r2SCAN+rVV10 run on Mo(CO)6 on the bare In2O3(111) surface, bixbyite structure, coverage 0.56 × 10¹⁴ cm⁻², molecular state (remark: the gap nearly closes, so it's sensitive to the cell and method; a bond of the surface opens) finished: shortest adsorbate–surface O–In distance = 2.11 Å, shortest adsorbate–surface C–O distance = 1.33 Å, largest-magnitude change in Mo-C bond length on adsorption (signed) = 0.178 Å, largest-magnitude change in C-O bond length on adsorption (signed) = 0.129 Å